DFT-PBE run on antimony(III) oxyfluoride (space group P-421m) finished: formation energy = -1.69 eV per atom
hybrid DFT (HSE06) run on potassium hydride (space group Fm-3m) finished: calculated least direct gap = 4.50 eV
DFT (r2SCAN) run on Cd3Lu (space group Cmcm) finished: shear modulus = 31.8 GPa, Young's modulus = 82 GPa
DFT-PBE run on CoGeAsO6 (space group P42nm), no spin finished: formation energy = -1.22 eV per atom
DFT (r2SCAN) run on PdRhMnLu (space group F-43m) finished: largest atomic moment = 4.19 μB, magnetisation = 0.80 T, size of the spin polarisation at Fermi level = 22 %, lead of parallel spins over the best other order = 29 meV per magnetic atom
DFT (r2SCAN) run on CuTiSnS4 (space group Imma) finished: density = 4.35 g/cm³, energy above competing phases = 21 meV/atom, cohesive energy = 4.27 eV/atom, states at Fermi level = 0.28 per eV per atom
DFT (r2SCAN) run on FeTa3C3 (space group P4/nmm) finished: net magnetic moment = 0.00 μB per atom
r2SCAN+rVV10 run on ReRhFeO6 (space group P-421m) finished: calculated band gap = 0.35 eV